First-principles data

Calculations on AsNS2F6 (C2/m) (at 1.5 GPa) with r²SCAN+D3(BJ) yield a computed band gap of 2.5 eV.
Calculations on L12 trinickel silicide (ε_[110] = +1%, uniaxial) with GFN1-xTB (tight binding) yield a lowest optical phonon at the zone centre (negative if imaginary) of -60.92 cm⁻¹.
With PET-MAD-S 1.6+D3(BJ) (machine-learned potential), we obtain for Cd₄Hg₃S₆Se (R3m, rhombohedral) a volume of 26 Å³/atom.
With r2SCAN meta-GGA, we obtain for Mg2GeSe4 (Fd-3m) (at 4.5 GPa) (remark: without LO-TO splitting) a highest zone-center phonon frequency of 352 cm-1.
Calculations on zincblende aluminum antimonide with PET-OMat-S (machine-learned potential) yield a mean lattice thermal conductivity at 300 K of 38.68 W/(m K) and a mean lattice thermal conductivity at 300 K with a single isotope of each element of 39.75 W/(m K). Experiment gives it a thermal conductivity of 56 W/(m K) (zincblende, polycrystal, 300 K, large grain).
Calculations on Ru₂RhAl₃ (Cmmm, orthorhombic) with BLYP yield a volume of 14 Å³/atom.
Calculations on AgAu₂Al (Cm, monoclinic) with vdW-DF3-opt1 (remark: doubtful: it includes the strain energy of another functional's geometry) yield a formation energy of -0.2 eV/atom.
Calculations on CIN (R3m, rhombohedral) (P = 3 GPa) with r²SCAN+D3(BJ) yield a volume of 21 Å³/atom.
Calculations on rhombohedral KNbO3 (R3m) with r2SCAN meta-GGA yield a computed smallest direct gap of 3.661 eV.
With BEEF-vdW, we obtain for In₃AlAs₃Sb (Pmm2, orthorhombic) a computed band gap of 0.0 eV.
With DFT (PBEsol), we obtain for zinc-blende CdS (F-43m) (-1% uniaxial strain along [110]) a computed smallest direct gap of 0.944 eV. Experimentally, unstrained CdS (sphalerite, F-43m) has a band gap of 2.42 eV (298 K).
Calculations on HfO₂ (hafnium dioxide) (Pca2₁, orthorhombic) (+1.2% [100]/[010] shear strain) with r2SCAN meta-GGA yield an energy relative to the unstrained cell of 0.688 meV/atom and a shear stress of 1.648 GPa.
With HSE06+D3(BJ), we obtain for BiTeBr (bismuth telluride bromide) (P2₁/m, monoclinic) a highest zone-centre vibration of the computed cell of 164.7 cm⁻¹.
With DFT (PBEsol), we obtain for SrAuH₃ (R3m, rhombohedral) a volume of 13 Å³/atom.
With MACE-MPA-0 (machine-learned potential), we obtain for Li₂Nb₂Se₃O (P3m1, trigonal) a formation energy of -1.2 eV/atom.
Calculations on MoCl₆ (P3̄1m, trigonal) with LDA (VWN) yield a computed smallest direct gap of 1.151 eV.
With PET-OMAD-S (machine-learned potential), we obtain for zincblende Si₀.₅Ge₀.₅ a volume of 21 Å³/atom.
Calculations on AgSn₂Bi₃ (Cc, monoclinic) with mTASK yield a density of states within about 0.4 eV of the Fermi level of 0.130 states/eV per atom.
Calculations on GaBiTe₂ (C2/m, monoclinic) with r2SCAN meta-GGA yield a lattice constant a of 7.715 Å, a lattice constant b of 4.453 Å, a lattice constant c of 7.684 Å, a density of 7.128 g/cm³, a mean distance to the nearest neighbour of 3.131 Å and a mean distance from Te to its 6 nearest neighbours of 3.145 Å.
Calculations on GaAl₃PNAs₂ (Cm, monoclinic) with HSE12 yield a volume of 18 Å³/atom.
Calculations on Li2SrO2 (P-3m1) with DFT (PBEsol) (remark: without LO-TO splitting) yield a highest zone-center phonon frequency of 543 cm-1.
With r2SCAN meta-GGA, we obtain for MgIrZn (Amm2, orthorhombic) a phonon-limited resistivity at 300 K of 9 μΩ cm.
With DFT (PBEsol), we obtain for Ba₃In₂As₂P₂ (C2, monoclinic) (remark: doubtful) a static dielectric constant of 22.
Calculations on Nb2AuC (P63/mmc) with DFT (PBEsol) (remark: without LO-TO splitting) yield a highest zone-center phonon frequency of 661 cm-1.